DFT results

We ran AM05+U on MgZnO2 (space group P4/mmm) and found that its electron band mass is 0.26 m₀.
We ran PBE+D3(BJ) on NaCl-type barium sulphide (+2% biaxial strain in the (001) plane, other dimensions held) (remark: doubtful) and found that its electron band mass is 0.44 m₀.
We ran PBEsol on frankdicksonite (barium fluoride) (at 2.5 GPa) and found that its electron band mass is 0.48 m₀.
When T2-MgAl2C2 (space group P-3m1) (+1% uniaxial strain along [11-20]) is calculated with PBEsol+D3(BJ), the electron band mass is 0.36 m₀.
We ran PBEsol on famatinite-type In0.25Ga0.75P (on the lattice of InAl3P4) and found that its electron band mass is 0.10 m₀.
We ran WC on zinc(II) selenide (ZnSe) (+1% uniaxial strain along [001]) and found that its electron band mass is 0.09 m₀. In experiments on unstrained ZnSe (F-43m), the electron mass is 0.16 m_e (zone-centre band edge, estimated for 0 K).
We ran GLLB-SC on BeSO4 (space group I-4) (-2.4% biaxial strain in the (001) plane) and found that its electron band mass is 0.65 m₀.
When zincblende aluminium phosphide (space group F-43m) (at 6 GPa) is calculated with rSCAN, the electron band mass is 0.31 m₀.
We ran PBEsol on trigonal BeHgZnTe3 (beryllium mercury zinc telluride) (space group P3m1) and found that its electron band mass is 0.06 m₀.
We ran GFN1-xTB (tight binding) on wurtzite boron phosphide (at 8 GPa) (remark: doubtful) and found that its electron band mass is 0.54 m₀. In the lab, BP (zincblende, F-43m) at ambient pressure shows an electron mass of 0.67 m_e (300 K).
We ran PBE on trigonal zinc silicon nitride (ZnSiN2) (space group P3m1) (+1% biaxial strain in the (10-10) plane) and found that its electron band mass is 0.20 m₀.
We ran PBEsol on aluminum nitride (AlN) (+4.5% biaxial strain in the (0001) plane, other dimensions held) and found that its electron band mass is 0.26 m₀.
We ran r2SCAN on antifluorite rubidium sulphide and found that its electron band mass is 0.36 m₀.
We ran optB86b-vdW on zinc-blende SiGe (space group F-43m) (at 1.5 GPa) and found that its electron band mass is 0.27 m₀.
When rocksalt zinc(II) oxide (space group Fm-3m) (at 12 GPa) is calculated with WC, the electron band mass is 0.21 m₀. Measurements on ZnO (P63mc) at ambient pressure find an electron mass of 0.27 m_e (mean value).
When K3BrO (space group Pm-3m) (on the lattice of K3AuO) is calculated with PBE, the electron band mass is 0.36 m₀.
When cubic potassium magnesium hydride (KMgH3) (space group Pm-3m) (-2.25% uniaxial strain along [111], other dimensions held) is calculated with PBEsol, the electron band mass is 0.35 m₀.
When defect chalcopyrite HgGa2S4 (space group I-4) is calculated with r2SCAN+D3(BJ), the electron band mass is 0.21 m₀.
We ran PBE on cubic beryllium telluride (BeTe) (space group F-43m) and found that its electron band mass is 0.36 m₀.
We ran LDA on GaB2N2P (space group P3m1) (on the lattice of AlB2N2P) and found that its electron band mass is 0.40 m₀.
We ran LDA on tetragonal ScGaAlN3 (scandium gallium aluminum nitride) (space group I4mm) (remark: doubtful) and found that its electron band mass is 0.24 m₀.
When aluminum arsenide (AlAs) is calculated with PBEsol, the electron band mass is 0.31 m₀. In the lab, it shows an electron mass of 0.35 m_e (zincblende, 300 K).
When zinc-blende ZnS (space group F-43m) (+1.5% biaxial strain in the (001) plane) is calculated with TPSS, the electron band mass is 0.18 m₀. Experiment gives unstrained ZnS (zincblende, F-43m) an electron mass of 0.34 m_e (average mass at zone centre).
When zincblende boron arsenide (+1.5% uniaxial strain along [111]) is calculated with SCAN, the electron band mass is 0.30 m₀.
We ran r2SCAN on O3-NaScO2 (space group R-3m) (-1% biaxial strain in the (0001) plane) and found that its electron band mass is 1.12 m₀.
We ran RPBE on GaAlN2 (space group P3m1) (+1.2% biaxial strain in the (0001) plane) and found that its electron band mass is 0.21 m₀.
When 3C-silicon carbide (-1% uniaxial strain along [001]) is calculated with PBE (remark: doubtful: the result may have an error that comes from the set-up or the analysis), the electron band mass is 0.30 m₀. Experimentally, unstrained SiC (3C, F-43m) has an electron mass of 0.32 m_e (conductivity).
When InGa2AlAs4 (space group P-4m2) is calculated with SCAN, the electron band mass is 0.05 m₀.
We ran GLLB-SC on tetragonal MgZn2O3 (magnesium zinc oxide) (space group I-4m2) (+4.5% uniaxial strain along [001]) and found that its electron band mass is 0.32 m₀.
When rocksalt magnesium sulphide is calculated with LDA (VWN), the electron band mass is 0.34 m₀.
We ran r2SCAN on half-Heusler ZrCoSb (on the lattice of ZrCoBi) and found that its electron band mass is 1.72 m₀.
We ran r2SCAN on tetragonal ordered Si0.5Ge0.5O2 (space group I41md) and found that its electron band mass is 0.36 m₀.